Calculated properties

At the r²SCAN+D4 level, As2Te6Cl4 (C2) shows an E_latt of 188.7 kJ mol⁻¹.
According to r2SCAN, Mg2MnO3 (I4/mmm) has a magnetic moment per atom of 0.00 μB per atom.